First-principles data

With HISS+SOC, we obtain for C12H12S4 in C2/m (at 4.5 GPa) a computed minimum direct energy gap of 3.324 eV and a harmonic average of the effective mass of holes over crystal directions of 1.578 m_e.
Calculations on Cd2Zn2Se3Te in C2 with GW (G₀W₀@r²SCAN) yield a computed minimum direct energy gap of 1.722 eV.